According to HSE06-D3(BJ)//r²SCAN+rVV10, the etch step (*O)2SiF2 + CF3(g) → (*O)SiF2(CF3) + *O• (CF3• breaking the Si-O back bond, from the Si side) on (0001) surface of α-quartz SiO₂ with 9.7 F per nm² (lateral cell area of 1.44 nm²) (remark: not checked against measurements) has an initial-state adsorption energy E_ads (negative values indicate binding) of -0.11 eV and a ΔE_rxn (separated reactants → product) of 2.63 eV.